Simulation summary

1. BaGeAs2 (I-42d): r2SCAN+rVV10 m_e* in the ab plane 0.33 mₑ, m_e* along c 0.43 mₑ
2. Ba4Cr2WMoO12 (R-3m): r2SCAN+U m_e* in the ab plane 1.2 mₑ
3. Y3RhO6 (R-3): DFT-r2SCAN m_e* in the ab plane 4.2 mₑ, m_e* along c 5.0 mₑ
4. Ag7NbS6 (Pc): DFT-r2SCAN m_e* along b 0.29 mₑ, conduction-band effective mass at 11° from [10−1] 0.31 mₑ, effective electron mass at 24° to the ab-plane normal 0.33 mₑ
5. Ba2ZnBiSb (Cmc2_1): r2SCAN+rVV10 m_e* along b 0.12 mₑ, m_e* along c 0.16 mₑ, effective mass of electrons along the crystallographic a axis 0.21 mₑ
6. CuHPO3·2H2O (P2_12_12_1): DFT-r2SCAN m_e* along c 5.4 mₑ, effective mass of electrons along the crystallographic a axis 29 mₑ, m_e* along b 43 mₑ
7. C14H20Cl2N4O4 (P-1): r2SCAN+rVV10 effective mass of electrons (19° from the normal to the a–c plane) 4.8 mₑ, conduction-band effective mass at 17° from the a axis 14 mₑ
8. Fr2MoOCl5 (I4mm): r2SCAN+U+rVV10 m_e* in the ab plane 20 mₑ, m_e* along c 8.9 mₑ
9. LiGaCrO4 (C2/c): r2SCAN+U conduction-band effective mass at 7° from the a axis 2.5 mₑ, m_e* along b 2.9 mₑ, effective electron mass at 7° to the ab-plane normal 4.6 mₑ
10. Ag2RhF5 (Cmcm): DFT-r2SCAN effective mass of electrons along the crystallographic a axis 0.29 mₑ, m_e* along b 4.5 mₑ, m_e* along c 5.7 mₑ
11. C12H17NO4 (P-1): r2SCAN+rVV10 conduction-band effective mass at 19° from [110] 4.4 mₑ, conduction-band effective mass at 15° from [1−10] 12 mₑ, effective electron mass at 4° to the ab-plane normal 46 mₑ
12. SrPtF6 (R-3m): DFT-r2SCAN m_e* in the ab plane 3.8 mₑ, m_e* along c 1.3 mₑ
13. Ba2CuO2I (P2_1/m): r2SCAN+rVV10 m_e* along b 0.75 mₑ, effective electron mass at 18° to the a* axis 1.3 mₑ, electron effective mass in a direction tilted 18 degrees from the c axis 2.2 mₑ
14. Li3CeNp2S6 (C2/m): DFT-r2SCAN m_e* along b 0.38 mₑ, effective mass of electrons along the crystallographic a axis 0.39 mₑ, conduction-band effective mass normal to the (001) plane 0.59 mₑ
15. K4HgBi2 (R-3m): r2SCAN+rVV10 m_e* in the ab plane 0.27 mₑ, m_e* along c 0.17 mₑ
16. K3CeSb2O6 (P-3m1): r2SCAN+U m_e* in the ab plane 0.85 mₑ, m_e* along c 2.2 mₑ